Calculated properties

Ga3Al2N2Sb3 (space group Cm, monoclinic)
functional: DFT (LDA)
energy of formation: -0.1 eV/atom

Cu2ZnGeTe4 (space group I-4, tetragonal), Re-on-Cu substitution (ReCu) (site 2 of 2), site fraction 1/8
functional: MACE-MPA-0 (machine-learned potential)
substitution energy: 2.7 eV

Pb3SnS3Se (space group R3m)
functional: DFT-PBEsol
remark: without LO-TO splitting
top optical phonon: 228 cm-1

Bi2STeI2 (space group Pm, monoclinic), nanosheet, 2L
functional: HSE06+D3
remark: doubtful
electron affinity: 5.0 eV

CsLiBr2 (space group Immm, orthorhombic)
functional: PET-OMAD-S (machine-learned potential)
volume: 33 Å³/atom

ScGeTaO6 (space group P42nm)
functional: GAM
mean electron mass: 1.18 m_e

Ag2SiSTe2 (space group Cmc2_1, orthorhombic)
functional: mBEEF
hole mass (harmonic mean over directions): 0.759 m_e

Ag2TeS3 (space group Cc, monoclinic)
functional: DFT-HSE06
calculated widest gap near the Fermi level: 2.262 eV
calculated gap between filled and empty levels: 2.262 eV

BaMgPtGe2 (space group I-4m2, tetragonal), (100)-oriented surface, 4.4 Å thick layer
functional: r2SCAN+SOC
work function: 2.6 eV

InGa2AlO6 (space group R-3, rhombohedral), (11-20)-oriented surface, 5.2 Å thick layer
functional: DFT-HSE06
mean distance to the nearest neighbour: 1.852 Å
distance between the film's outermost nuclei: 4.721 Å
shortest distance between two atoms: 1.775 Å

RaCrS2 (space group P4/nmm, tetragonal), (001)-oriented surface, 9.1 Å thick layer
functional: optPBE-vdW
net moment: 1.0 μB/atom

NbMn (space group Pm-3m, cubic)
functional: mBEEF
density of states within about 0.4 eV of the Fermi level: 0.385 states/eV per atom

TlSnGaF6 (space group P3, trigonal), Ag-on-Sn substitution (AgSn), site fraction 1/6
functional: PET-OMat-S (machine-learned potential)
substitution energy: 2.4 eV

Hf3ZrPd2 (space group P4mm, tetragonal)
functional: N12-SX
calculated band gap: 0.0 eV

Sc2Bi2TeSe (space group P4mm)
functional: DFT-HSE06
remark: doubtful: it includes the strain energy of another functional's geometry
energy of mixing from ScBiTe and ScBiSe in the P4/nmm structure: 22.42 meV/atom

PbBiO2F (space group P21/m), (010) surface, 7.7 Å film
functional: DFT-HSE06
mean distance to the nearest neighbour: 2.190 Å
distance between the film's outermost nuclei: 6.014 Å
shortest distance between two atoms: 2.101 Å